[DFT (r2SCAN)] Pt2CuAu in I4/mmm, on the lattice of Pt2CuZn: ρ_ab (phonon-limited, 300 K) = 9.427 micro-ohm cm, c-axis electron-phonon resistivity at 300 K = 7.412 micro-ohm cm, EPC constant λ = 0.325, electron mean free path at 300 K = 11.80 nm
[DFT (r2SCAN)] HfTiWSn in P4mm, no. 99: ρ_ab (phonon-limited, 300 K) = 38.02 micro-ohm cm, c-axis electron-phonon resistivity at 300 K = 31.47 micro-ohm cm, EPC constant λ = 0.429, electron mean free path at 300 K = 6.208 nm
[DFT (r2SCAN)] WRuSi2 in P-6m2, no. 187: ρ_ab (phonon-limited, 300 K) = 19.15 micro-ohm cm, c-axis electron-phonon resistivity at 300 K = 62.19 micro-ohm cm, EPC constant λ = 0.456, electron mean free path at 300 K = 6.124 nm
[DFT-PBEsol] Pd2AuAl3 in P4/mmm, on the lattice of Pd2NiAl3: ρ_ab (phonon-limited, 300 K) = 6.105 micro-ohm cm, c-axis electron-phonon resistivity at 300 K = 7.194 micro-ohm cm, EPC constant λ = 0.342, electron mean free path at 300 K = 18.34 nm